DFT results

Q: What does MACE-MPA-0 (machine-learned potential) give for Sn3Bi12S19Cl2 in Cm (middle pair) (remark: doubtful: it includes the strain energy of another functional's geometry)?
A: The defect pairing energy (negative when pairing is favourable) is 0.430 eV.

Task: estimate the DFT-r2SCAN result for Sr8N4O in F-43m.
Answer: formation enthalpy -0.98 eV/atom

Q: What does DFT-PBEsol give for V3Mo4 in No. 139 (remark: without LO-TO splitting)?
A: The ω_max(Γ) is 312 1/cm.

Task: estimate the BLYP result for Pt3Pd2Zn4 (10-10) in No. 164 (film 11.1 angstroms in thickness).
Answer: calculated Eg 0.00 eV

Task: estimate the GAM result for Fe3S (100) in No. 82 (film 8.9 angstroms in thickness).
Answer: magnetization M 1.97 μ_B/atom

Q: What does DFT-HSE06 give for iodine on the sulfur site (IS) (6-fold site) in BaHfS3 in No. 65 (1-in-18 replacement)?
A: The calculated largest Eg near the Fermi energy is 1.827 eV and the calculated HOMO-LUMO energy gap ΔEHL is 0.000 eV.

Q: What does DFT-PBEsol give for arsenic on the tellurium site (AsTe) in Li8N2Te in No. 109 (1-in-4 replacement) (remark: doubtful: the moment doesn't fit the electron count, so bands are partly filled on this k-mesh)?
A: The calculated largest Eg near the Fermi energy is 2.355 eV and the calculated HOMO-LUMO energy gap ΔEHL is 0.000 eV.

Q: What does DFT-r2SCAN give for platinum on the iridium site (PtIr) (next to 7 Ir and 5 Ti) in TiIr2 in No. 12 (1-in-24 replacement)?
A: The electronic DOS in a window of about ±0.4 eV centered on the Fermi energy is 0.557 states/eV per atom.

Q: What does DFT-PBEsol give for BaCa2Zn2Ga2 (11-20) in No. 166 (film 4.5 angstroms in thickness)?
A: The surface energy σ is 0.70 J m-2.

Task: estimate the DFT-HSE06 result for the (010) surface of Sr2IrAuIn4 in Amm2 (6.7 Å film).
Answer: vacuum work function 3.28 eV

Q: What does DFT-r2SCAN give for ordered Mg0.25Hg0.5Zn0.25Te (11-20) in No. 160 (film 6.8 angstroms in thickness)?
A: The calculated Eg is 1.60 eV.

Task: estimate the DFT-PBEsol result for Ag3Te2 in No. 113.
Answer: elastic modulus C33 83.92 GPa, elastic modulus C44 10.26 GPa, ν_VRH 0.409, speed of sound (longitudinal, polycrystalline) 3.004 km s⁻¹, transverse wave speed cT in a polycrystalline solid 1.178 km s⁻¹ and elastic-constant Debye temperature TD 135.9 K

Task: estimate the GW (G0W0@r²SCAN) result for a neutral missing oxygen atom (VO) (site 2 of 4) in AsNbO4 in No. 4 (calculated in a cell of 24 atoms).
Answer: calculated largest Eg near the Fermi energy 3.054 eV and calculated HOMO-LUMO energy gap ΔEHL 3.054 eV

Task: estimate the r²SCAN+SOC result for Y4CTe2 in C2/m (remark: doubtful: the average over energy may be far from the value at the Fermi level itself, and can even change the other way).
Answer: electronic DOS in a window of about ±0.2 eV centered on the Fermi energy 0.522 states/eV per atom

Task: estimate the r²SCAN+rVV10 result for As substituting for Se (site 1 of 5) in Ge8SSe7 in Cm (1 in 14).
Answer: substitution energy E_sub 1.35 eV

Q: What does r²SCAN+D3(BJ) give for ordered ScSbSe1.5S1.5 in No. 6?
A: The directionally averaged hole effective mass (harmonic mean) is 0.592 m0 and the enthalpy of mixing ΔH_mix from the P21/m end members ScSbSe3 and ScSbS3 is 9.827 meV/atom.

Q: What does DFT-PBEsol give for MnFe2Pt2Ni in No. 123 (remark: not the ground state)?
A: The electronic DOS in a window of about ±0.4 eV centered on the Fermi energy is 1.024 states/eV per atom, the spin polarization near the Fermi level is -26.51 % and the largest on-site spin moment is 3.216 Bohr magnetons.

Task: estimate the DFT-HSE06 result for Pb3SnS4 in No. 11.
Answer: calculated Eg 1.21 eV

Q: What does DFT-PBEsol give for gallium on the cobalt site (GaCo) (site 4 of 4) in Co7Cu in No. 166 (14.3% Ga-doped)?
A: The electronic DOS in a window of about ±0.4 eV centered on the Fermi energy is 0.965 states/eV per atom, the spin polarization near the Fermi level is -58.40 %, the total magnetic moment per cell is 9.462 Bohr magnetons and the largest on-site spin moment is 1.698 Bohr magnetons.

Q: What does TASK give for tellurium on the selenium site (TeSe) (site 2 of 5) in a sheet of ordered W0.4Mo0.6Se2 (1-in-20 replacement) (remark: doubtful)?
A: The electron affinity is 3.48 eV.

Q: What does DFT-r2SCAN give for sodium on the gallium site (NaGa) in zinc blende GaP (25% Na-doped)?
A: The average nearest-neighbor distance at the 4-coordinate dopant site is 2.763 Å and the volume change per atom is 4.117 %.

Task: estimate the DFT-r2SCAN result for Rb2TeSe2 (110) in No. 36 (film 12.7 angstroms in thickness).
Answer: calculated Eg 1.35 eV

Task: estimate the DFT-PBEsol result for a neutral B interstitial in TiCu2Ge in P4/mmm (32-atom cell).
Answer: electronic DOS in a window of about ±0.4 eV centered on the Fermi energy 0.500 states/eV per atom

Q: What does DFT-PBEsol give for Fe3Ir in No. 166?
A: The V/N is 12.3 Å³/atom.

Q: What does DFT (LDA) give for Rb2OsO4 in I-42m (remark: doubtful)?
A: The directionally averaged hole effective mass (harmonic mean) is 8.422 m0.

Task: estimate the SevenNet-l3i5 (machine-learned potential) result for Sr2Pd4ZnSi3 in No. 115.
Answer: formation enthalpy -0.70 eV/atom

Q: What does r²SCAN+D3(BJ) give for neutral titanium on the platinum site (TiPt) (site 1 of 2) in TiPt3Se8 in No. 164 (calculated in a cell of 36 atoms) (remark: doubtful: the average over energy may be far from the value at the Fermi level itself, and can even change the other way)?
A: The electronic DOS in a window of about ±0.4 eV centered on the Fermi energy is 0.296 states/eV per atom.

Task: estimate the DFT-r2SCAN result for Y2Sc3 in No. 139.
Answer: electronic DOS in a window of about ±0.4 eV centered on the Fermi energy 1.654 states/eV per atom

Task: estimate the DFT-r2SCAN result for a neutral missing tin atom (VSn) (9-fold site) in SrPdSn3 in No. 107 (25-atom supercell, elemental reference states).
Answer: formation enthalpy 1.20 eV

Task: estimate the r²SCAN+D3(BJ) result for an atomically thin sheet of SbP in No. 2 (4-layer-thick film).
Answer: average nearest-neighbor distance 2.391 Å, separation of the outermost nuclei along the surface normal 18.91 Å and average interlayer distance d 5.398 Å

Q: What does DFT-r2SCAN give for ordered In0.4Ga0.4Al0.2N (100) in No. 5 (film 3.7 angstroms in thickness)?
A: The ionisation energy is 5.38 eV.

Task: estimate the HSE06+D3(BJ) result for chlorine on the tellurium site (ClTe) (site 5 of 7) in Bi2Sb4S2Te7 in No. 156 (1-in-21 replacement) (remark: doubtful: it includes the strain energy of another functional's geometry).
Answer: substitution energy E_sub -0.29 eV